crystal  system  theory  remark  result
amorphous form of InGaZnO4  O atom (neighbours Ga at 1.90 Å (which has 4 O), In at 2.12 Å (5 O), In at 2.30 Å (5 O), In at 2.59 Å (6 O); 3.93 Å from the defect) at an O vacancy (charge +2; the missing O was bonded to 1 In, 1 Ga and 1 Zn; nearest metals In at 2.2 Å, Ga at 2.4 Å, Zn at 2.7 Å, Zn at 2.8 Å and In at 3.2 Å), 1 eV broadening, energy scale calibrated to ZnO's measured peak  r2SCAN with a full core hole  not checked against measurements; a learned potential made the glass  maximum cross-section σ_max of the 1st of 2 O K-edge absorption peaks 1.42 Mb; O K-edge XANES peak height (absolute cross section, 2nd of 2 peaks) 0.79 Mb
a-In-Zn-O (cation ratio In:Zn = 1:1)  O atom (neighbours Zn at 1.93 Å (which has 5 O), Zn at 1.98 Å (4 O), Zn at 2.01 Å (4 O), In at 2.25 Å (6 O)), defect-free, quenched sample 3, 1 eV broadening, energy scale calibrated to ZnO's measured peak  LAK with a full core hole on r2SCAN geometries  not checked against measurements; a learned potential made the glass  maximum cross-section σ_max of the 1st of 3 O K-edge absorption peaks 0.92 Mb; O K-edge XANES peak height (absolute cross section, 2nd of 3 peaks) 0.93 Mb; O K-edge absorption cross section at the 3rd of 3 peaks 0.40 Mb
amorphous Ga2O3  O atom (of a hydroxyl; neighbours Ga at 1.84 Å (which has 4 O), Ga at 1.87 Å (5 O); H at 1.006 Å; 1.01 Å from the defect) at interstitial H (charge +1; as a hydroxyl; nearest metals Ga at 2.3 Å, Ga at 2.4 Å, Ga at 2.4 Å, Ga at 2.8 Å and Ga at 3.0 Å), 1 eV broadening, energy scale calibrated to ZnO's measured peak  r2SCAN with a full core hole  not checked against measurements; a learned potential made the glass  maximum cross-section σ_max of the 1st of 2 O K-edge absorption peaks 1.11 Mb; O K-edge XANES peak height (absolute cross section, 2nd of 2 peaks) 1.30 Mb
amorphous multicomponent oxide with In, Ga and Zn cations in a mole ratio of 1:3:6  O atom (neighbours Ga at 1.84 Å (which has 4 O), Zn at 2.04 Å (4 O), Zn at 2.06 Å (4 O), In at 2.20 Å (6 O); 3.68 Å from the defect) at an O vacancy (charge +2; the missing O was bonded to 2 In, 1 Ga and 1 Zn; nearest metals In at 2.0 Å, Zn at 2.2 Å, Ga at 2.3 Å, In at 2.7 Å and Zn at 3.3 Å), 1 eV broadening, energy scale calibrated to ZnO's measured peak  LAK with a full core hole on r2SCAN geometries  not checked against measurements; a learned potential made the glass; includes a lasting rearrangement of the glass  maximum cross-section σ_max of the 1st of 3 O K-edge absorption peaks 1.21 Mb; O K-edge XANES peak height (absolute cross section, 2nd of 3 peaks) 0.97 Mb; O K-edge absorption cross section at the 3rd of 3 peaks 0.53 Mb
amorphous multicomponent oxide with In, Ga and Zn cations in a mole ratio of 1:1:4  O atom (of a hydroxyl; neighbours Ga at 1.92 Å (which has 4 O), Zn at 2.09 Å (4 O), Zn at 2.14 Å (4 O); H at 1.004 Å; 1.0 Å from the defect) at interstitial H (charge +1; as a hydroxyl; nearest metals Ga at 2.5 Å, Zn at 2.5 Å, Zn at 2.5 Å, Zn at 2.6 Å and Zn at 2.9 Å), 1 eV broadening, energy scale calibrated to ZnO's measured peak  LAK with a full core hole on r2SCAN geometries  not checked against measurements; a learned potential made the glass  maximum cross-section σ_max of the 1st of 2 O K-edge absorption peaks 1.44 Mb; O K-edge XANES peak height (absolute cross section, 2nd of 2 peaks) 1.35 Mb
amorphous In-Ga-Zn oxide (In:Ga:Zn = 2:1:1)  O atom (neighbours Zn at 1.96 Å (which has 4 O), In at 2.10 Å (6 O), In at 2.12 Å (5 O), In at 2.30 Å (6 O)), defect-free, quenched sample 4, 1 eV broadening, energy scale calibrated to ZnO's measured peak  r2SCAN with half a core hole  not checked against measurements; a learned potential made the glass  maximum cross-section σ_max of the 1st of 4 O K-edge absorption peaks 0.97 Mb; O K-edge XANES peak height (absolute cross section, 2nd of 4 peaks) 0.95 Mb; O K-edge absorption cross section at the 3rd of 4 peaks 0.98 Mb; maximum cross-section of the 4th of 4 peaks in the O K-edge absorption spectrum 0.40 Mb
amorphous In-Ga-Zn oxide (In:Ga:Zn = 1:1:2)  O atom (neighbours Ga at 1.86 Å (which has 4 O), Zn at 1.99 Å (4 O), In at 2.17 Å (4 O), Zn at 2.21 Å (5 O); 3.74 Å from the defect) at an O vacancy (charge 0; the missing O was bonded to 2 In and 2 Zn; nearest metals Zn at 1.7 Å, In at 1.8 Å, In at 2.5 Å, Zn at 2.6 Å and Zn at 3.5 Å), 1 eV broadening, energy scale calibrated to ZnO's measured peak  r2SCAN with a full core hole  not checked against measurements; a learned potential made the glass  σ_abs at the only O K-edge peak 1.21 Mb
amorphous multicomponent oxide with In, Ga and Zn cations in a mole ratio of 1:2:1  O atom (neighbours Ga at 1.77 Å (which has 4 O), Zn at 2.01 Å (5 O), In at 2.06 Å (6 O)), defect-free, quenched sample 4, 1 eV broadening, energy scale calibrated to ZnO's measured peak  LAK with a full core hole on r2SCAN geometries  not checked against measurements; a learned potential made the glass  maximum cross-section σ_max of the 1st of 3 O K-edge absorption peaks 0.98 Mb; O K-edge XANES peak height (absolute cross section, 2nd of 3 peaks) 0.71 Mb; O K-edge absorption cross section at the 3rd of 3 peaks 0.49 Mb
amorphous In-Ga-Zn oxide (In:Ga:Zn = 2:2:1)  O atom (of a hydroxyl; neighbours In at 2.17 Å (which has 6 O), In at 2.24 Å (6 O), In at 2.28 Å (6 O); H at 0.988 Å; 0.99 Å from the defect) at interstitial H (charge +1; as a hydroxyl; nearest metals In at 2.3 Å, Ga at 2.6 Å, In at 2.6 Å, In at 2.7 Å and Ga at 2.9 Å), 1 eV broadening, energy scale calibrated to ZnO's measured peak  r2SCAN with a full core hole  not checked against measurements; a learned potential made the glass  maximum cross-section σ_max of the 1st of 2 O K-edge absorption peaks 0.96 Mb; O K-edge XANES peak height (absolute cross section, 2nd of 2 peaks) 1.40 Mb
amorphous multicomponent oxide with In, Ga and Zn cations in a mole ratio of 3:1:2  O atom (neighbours In at 2.06 Å (which has 4 O), In at 2.07 Å (5 O), In at 2.17 Å (5 O); 2.08 Å from the defect) at an O vacancy (charge +2; the missing O was bonded to 2 In and 1 Ga; nearest metals In at 2.3 Å, In at 2.4 Å, Ga at 2.6 Å, Zn at 3.4 Å and Ga at 3.5 Å), 1 eV broadening, energy scale calibrated to ZnO's measured peak  r2SCAN with a full core hole  not checked against measurements; a learned potential made the glass  maximum cross-section σ_max of the 1st of 3 O K-edge absorption peaks 0.87 Mb; O K-edge XANES peak height (absolute cross section, 2nd of 3 peaks) 0.69 Mb; O K-edge absorption cross section at the 3rd of 3 peaks 0.52 Mb
amorphous multicomponent oxide with In, Ga and Zn cations in a mole ratio of 4:2:3  O atom (neighbours Ga at 2.03 Å (which has 5 O), In at 2.07 Å (5 O), In at 2.16 Å (5 O)), defect-free, quenched sample 2, 1 eV broadening, energy scale calibrated to ZnO's measured peak  r2SCAN with a full core hole  not checked against measurements; a learned potential made the glass  maximum cross-section σ_max of the 1st of 5 O K-edge absorption peaks 0.71 Mb; O K-edge XANES peak height (absolute cross section, 2nd of 5 peaks) 0.76 Mb; O K-edge absorption cross section at the 3rd of 5 peaks 0.68 Mb; maximum cross-section of the 4th of 5 peaks in the O K-edge absorption spectrum 0.67 Mb; maximum cross-section of the 5th of 5 peaks in the O K-edge absorption spectrum 0.64 Mb
amorphous multicomponent oxide with In, Ga and Zn cations in a mole ratio of 1:3:2  O atom (of a hydroxyl; neighbours Zn at 1.97 Å (which has 4 O), In at 2.11 Å (6 O); H at 0.984 Å; 0.98 Å from the defect) at interstitial H (charge +1; as a hydroxyl; nearest metals Zn at 2.5 Å, In at 2.7 Å, Zn at 2.8 Å, Ga at 3.0 Å and Zn at 3.0 Å), 1 eV broadening, energy scale calibrated to ZnO's measured peak  r2SCAN with half a core hole  not checked against measurements; a learned potential made the glass  maximum cross-section σ_max of the 1st of 2 O K-edge absorption peaks 0.63 Mb; O K-edge XANES peak height (absolute cross section, 2nd of 2 peaks) 1.72 Mb